Simulation summary

DFT (PBEsol) run on SiWO5 [Pm, #6], under biaxial strain of +1.5% in the (001) plane, other dimensions fixed finished: average nearest-neighbor distance = 1.743 angstrom, min. O–1NN distance = 1.663 angstrom, maximum distance from O to its first-shell neighbors = 1.891 angstrom
DFT (PBEsol) run on MnVCS [P3m1, #156], under biaxial strain of +2.4% in the (0001) plane, other dimensions fixed finished: average nearest-neighbor distance = 2.175 angstrom, min. C–1NN distance = 2.079 angstrom, maximum distance from C to its first-shell neighbors = 2.152 angstrom
DFT (PBE) run on NaGaSSe, two-dimensional (2D) nanosheet finished: average nearest-neighbor distance = 2.599 angstrom, height difference Δz between the highest and lowest atoms = 5.753 angstrom, a-axis lattice constant = 3.891 angstrom, average nearest-neighbor distance at the 4-coordinate Na site = 2.789 angstrom
DFT (PBEsol) run on NiAs-type MgTe [P6_3/mmc, #194], under biaxial strain of +2% in the (10-10) plane, other dimensions fixed finished: average nearest-neighbor distance = 2.976 angstrom, min. Te–1NN distance = 2.976 angstrom, maximum distance from Te to its first-shell neighbors = 3.002 angstrom